Computed values

| Compound | Space group | Case | Theory | Remark | Result |
|---|---|---|---|---|---|
| cubic indium oxide | - | Ge substituting for In neighboring Zn substituting for In, charge +1, spin 1/2, on the In site with 6 O at a mean 2.18 Å and the In site with 6 O at a mean 2.19 Å, about C1 symmetry, nucleus: Ge with 6 O at 1.89 to 1.98 Å, part of the defect, 5.23 Å from the atom with the most spin | HSE06 | a lower, rearranged state exists; the isotropic part lacks core polarization | isotropic ⁷³Ge hyperfine coupling a 0.21 MHz; axial ⁷³Ge hyperfine coupling b (A∥ = a + 2b) -0.02 MHz |
| α-cristobalite SiO2(101) slab bearing 4.9 single silanols (≡Si-OH) per square nanometer of surface | - | band of the bend of CH bonded to two C and Ru (mixed with the C-C stretch of CH bonded to two C and Ru; the 4th highest in wavenumber of 8 such; 2 modes per cell) at the reacting site after the step Ru(chd)(CO)3 → Ru(chd)(CO)2* + CO (chd = 1,3-cyclohexadiene), A_cell = 1.6 nm² | r2SCAN+rVV10 | such values missed their lab check in r2SCAN+rVV10; the product may have lower forms | harmonic wavenumber of the band's lowest mode 1091 cm-1; harmonic wavenumber of the band's highest mode 1118 cm-1 |
| beta-silicon nitride | - | Pd substituting for Si, charge +1, spin 1/2, about Cs symmetry, nucleus: Si with 4 N at 1.71 to 1.75 Å, 3.13 Å from the atom with the most spin | HSE06 | - | net spin on the atom (in its Voronoi cell) 0.002 electrons; net s spin on the atom (in its PAW sphere) 0.001 electrons; net p spin on the atom (in its PAW sphere) 0.003 electrons; net d spin on the atom (in its PAW sphere) 0.001 electrons |
| a 6-layer stack of MoS2 in AbA BcB AbA BcB CaC BcB stacking | - | sites lettered from the bottom, anions in capitals | HSE06 on r2SCAN+rVV10 geometries | not checked against measurements | mean electrostatic potential at layer 2's atoms minus layer 1's (from the bottom) -42.2 mV; mean electrostatic potential at layer 3's atoms minus layer 2's (from the bottom) 50.0 mV; mean electrostatic potential at layer 4's atoms minus layer 3's (from the bottom) -51.0 mV; mean electrostatic potential at layer 5's atoms minus layer 4's (from the bottom) -50.7 mV; mean electrostatic potential at layer 6's atoms minus layer 5's (from the bottom) 42.1 mV |
| m-hafnium oxide | - | N substituting for O neighboring Sc substituting for Hf, charge -1, spin 1/2, on the O site with 4 Hf at a mean 2.20 Å, about C1 symmetry, nucleus: O with 3 Hf at 2.04 to 2.16 Å, 2.78 Å from the atom with the most spin | HSE06 | this charge is never the stable one | principal ¹⁷O hyperfine value (smallest in size) -3.25 MHz; principal ¹⁷O hyperfine value (middle in size) -3.40 MHz; principal ¹⁷O hyperfine value (largest in size) -20.1 MHz; core-polarization part of the isotropic ¹⁷O hyperfine coupling 4.44 MHz |
| 4H-SiC | P63mc | Tc on Si's site, 4H polytype, charge +1, spin 1, on the quasi-cubic site of Si, about C3v symmetry, nucleus: C with 3 Si at 1.89 to 1.91 Å and 1 Tc at 1.97 Å, 1.97 Å from the atom with the most spin, mean of 3 alike | PBEsol on HSE06 geometries | - | isotropic ¹³C hyperfine coupling a -8.70 MHz; axial ¹³C hyperfine coupling b (A∥ = a + 2b) -0.92 MHz; net spin on the atom (in its Voronoi cell) 0.052 electrons |
| wurtzite Al0.67Sc0.33N with substitutional Hf (8.33% of cations) and substitutional C (8.33% of anions) | - | fully relaxed, single Al28Sc16Hf4C4N44 SQS | PBEsol | the same calculation in r2SCAN+rVV10 missed its lab check | electromechanical coupling kt² 30.9 % |
| aqueous-phase conversion of [Mn(H2O)6]³⁺ to [Mn(SO4)(H2O)5]⁺ by uptake of SO4²⁻ and loss of H2O | - | ligand, in any protonation state: sulfate | ωB97M-V/SMD//B3LYP-D4 with 12 explicit outer waters | this method missed its lab check; the method's mean absolute error on like measurements is 2.5 log units | log10 of the binding constant at 25 °C 8.8; standard Gibbs energy of reaction at 25 °C -50.1 kJ/mol |
| decomposition of surface-bound CH3CH2OH to surface-bound CH3CH2O and H on Ru(0001) with 9.8 coadsorbed O atoms per nm² | - | lateral cell area: 1.02 nm² | optB88-vdW//rev-vdW-DF2 | the same calculation in rev-vdW-DF2 missed its lab check on clean surfaces' barriers | activation barrier from the adsorbed reactant 1.28 eV; reverse activation barrier from the separately adsorbed products 0.83 eV; energy of the transition state less that on the clean surface, both relative to the gas 0.14 eV |
| amorphous In-Zn oxide (In:Zn = 1:1) | - | O atom (bonded to 1 In and 2 Zn; 2.63 Å from the defect) at interstitial H (charge -1; as a hydroxyl; nearest metals Zn at 2.6 Å, Zn at 2.6 Å, In at 2.7 Å, In at 2.7 Å and Zn at 3.0 Å) | r²SCAN | not checked against measurements; a learned potential made the glass; it may ionize in a larger cell; metals trap two of the electrons, and in HSE06 such forms are almost never as stable as charge +1; includes a lasting rearrangement of the glass; without the cell's charged background, about 0.2 eV higher per unit of positive charge; with the core hole its sign may differ | initial-state O 1s binding-energy shift (relative to its element's mean in the defect-free film) -0.51 eV; initial-state O 1s binding-energy shift (relative to the same atom without the defect) -0.46 eV |
| TaSi2 | P6222 | C40 structure, in tension along [10-10], other stresses relaxed | r²SCAN | - | volume change (at 1% tensile strain) 0.7 %; volume change (at 2.5% tensile strain) 1.7 %; volume change (at 5% tensile strain) 3.4 %; volume change (at 7.5% tensile strain) 5.0 %; volume change (at 10% tensile strain) 6.6 %; volume change (at 12.5% tensile strain) 8.2 % |
| wurtzite AlN with Mg on 37.5% of the cation sites and W on 12.5% of the cation sites | - | stress-free, one quasi-random Al24Mg18W6N48 cell, uniform polarization reversal through the layered hexagonal structure | r2SCAN+rVV10 | not checked against measurements; an electronic state is unsure; a structure wasn't relaxed in its final electronic state; a structure has almost no gap, so the k-mesh may be too coarse; sensitive to the k-mesh or electronic state | switching barrier 41.9 meV per formula unit; energy of the reversed state relative to the start, with the dopants left in place 29.0 meV per formula unit |
| MoO2Br2* → MoOBr2* + O* on the Si-terminated tetragonal MoSi2(112) surface with 4.0 N(CH3)2/nm² preadsorbed | - | lateral cell area: 1.24 nm² | optB88-vdW//rev-vdW-DF2 | the same calculation in rev-vdW-DF2 missed its lab check on clean surfaces' barriers; the surface itself rearranges; any barrier to entering the layer is left out | energy of the transition state relative to the gas-phase reactant -2.40 eV |
| gaseous AlClI | - | name: chloroiodoaluminium | binary-encounter-Bethe (BEB) theory on G0W0 levels//ωB97X-D3(BJ) | not checked against measurements | total electron-impact ionization cross section at 70 eV 12.0 Å²; total electron-impact ionization cross section at 100 eV 11.0 Å²; total electron-impact ionization cross section at 200 eV 7.98 Å²; total electron-impact ionization cross section at 500 eV 4.37 Å²; total electron-impact ionization cross section at 1000 eV 2.57 Å² |
| WF6 on clean Nb(110) | - | coverage 0.81 per nm², reacted: split into WF4 (on Nb) and 2 × F (on Nb), 2 W-F bonds opened | vdW-DF2 | the same calculation in r2SCAN+rVV10 missed its lab check; other products may be lower | reactive adsorption energy from the gas (negative if exothermic) -5.03 eV |
| the reaction Mo(N(CH3)2)4* → Mo(N(CH3)2)3* + N(CH3)2* on Mo(321) precovered with 7.2 C per nm² | - | 1.67 nm² cell | harmonic transition-state theory on rev-vdW-DF2 | this method missed its lab check on clean surfaces' barriers; the surface itself rearranges | log10 of the backward rate constant in s⁻¹ (300 °C, per site at unit coverages) -13.3; log10 of the reaction probability per collision from the gas (300 °C, if the layer doesn't block it) 0.0 |